CH3NH2(ads) → CH2NH2(ads) + H(ads) on the Pt(111) surface / r2SCAN+rVV10//rev-vdW-DF2 (remark: the same calculation in rev-vdW-DF2 missed its lab check) / activation barrier relative to the adsorbed reactant: 1.03 eV / apparent activation barrier, referenced to the gas-phase reactant: -0.62 eV
AlH* -> Al* + H* on Al/Ru-terminated RuAl (110) / rev-vdW-DF2 (remark: this method missed its lab check) / activation barrier relative to the adsorbed reactant: 0.02 eV
N2H4* → NH2NH* + H* on ethylbenzene-precovered Mo(321) (1.2 molecules/nm²), 1.67 nm² cell, PhEt: ethylbenzene / r2SCAN+rVV10//rev-vdW-DF2 (remark: the same calculation in rev-vdW-DF2 missed its lab check on clean surfaces' barriers) / activation barrier relative to the adsorbed reactant: 0.53 eV / reverse E_a relative to isolated adsorbed products: 1.92 eV
Co(CH2CHCH2)(CO)3(ads) → Co(CH2CHCH2)(CO)2(ads) + CO(ads) on Co(0001) / r2SCAN+rVV10//rev-vdW-DF2 (remark: the same calculation in rev-vdW-DF2 missed its lab check; a ligand is bound by another atom than usual; its magnetic state may differ from rev-vdW-DF2's; it probably has a faster way to split; the saddle is mainly another motion than the bond's breaking) / activation barrier relative to the adsorbed reactant: 0.26 eV
surface step Al(C2H5)F* → AlF* + C2H5* on Al-terminated ZrAl3(110) with the D0₂₃ structure / RPBE//rev-vdW-DF2 / activation barrier relative to the adsorbed reactant: 0.51 eV
CCHCHCHC* dissociation into CHCHC* and CHC* on O-precovered Rh(211) (5.6 O/nm²), supercell area of 1.07 nm² / rev-vdW-DF2 (remark: this method missed its lab check on clean surfaces' barriers; the layer rearranges into a higher form than its reference, and a lower one may exist; the search may have missed a lower arrangement of the layer) / activation barrier relative to the adsorbed reactant: 1.66 eV / reverse E_a relative to isolated adsorbed products: 0.96 eV / transition-state destabilisation relative to the clean surface, both energies referenced to the gas (positive = less stable): 1.10 eV
reaction Mo(N(CH3)2)4* → Mo(N(CH3)2)3* + N(CH3)2* on Si-terminated tetragonal MoSi2(112) precovered with 4.8 H per nm², supercell area of 1.65 nm² / r2SCAN+rVV10//rev-vdW-DF2 (remark: the same calculation in rev-vdW-DF2 missed its lab check on clean surfaces' barriers; the saddle has no imaginary mode on a rigid slab; the surface itself rearranges) / activation barrier relative to the adsorbed reactant: 0.59 eV
TiSi2(131) surface step CH2CHCC(ad) → CHCHCC(ad) + H(ad) (Strukturbericht C54, Si/Ti-terminated, cell edges a < b < c) / r2SCAN+rVV10//rev-vdW-DF2 (remark: the same calculation in rev-vdW-DF2 missed its lab check) / activation barrier relative to the adsorbed reactant: 0.65 eV